When Ba2PtIrSb2 (#187) is calculated with HSE06, the energy of formation is -0.84 eV per atom.
We ran r2SCAN on Mn2N (#58) and found that its energy of formation is -0.36 eV per atom.
We ran HSE06 on MoMn2Al5 (I4/mmm) (remark: doubtful) and found that its energy of formation is -0.16 eV per atom.
We ran r2SCAN on NiCo3Ge3Si (#146) (remark: doubtful: it includes the strain energy of another functional's geometry) and found that its energy of formation is -0.15 eV per atom.
We ran HSE06 on TaW6Ti (#123) and found that its energy of formation is -0.05 eV per atom.
When SnSc2Se4 (#166) is calculated with LDA, the energy of formation is -1.35 eV per atom.
When MgRuGa (#38) is calculated with vdW-DF-cx, the energy of formation is -0.21 eV per atom.
When Ti3S2SeTe3 (R3) is calculated with rev-vdW-DF2, the energy of formation is -1.06 eV per atom.
We ran PET-OMAD-S (machine-learned potential) on CaIn2CdCl6 (#146) and found that its energy of formation is -1.36 eV per atom.
We ran r2SCAN on Pt5Au (#123) and found that its energy of formation is 0.02 eV per atom.
When Sc3IrCuNiAl3 (#189) is calculated with r2SCAN, the energy of formation is -0.70 eV per atom.
We ran PBEsol on Ba2ScC4 (I4/mmm) and found that its energy of formation is 1.40 eV per atom.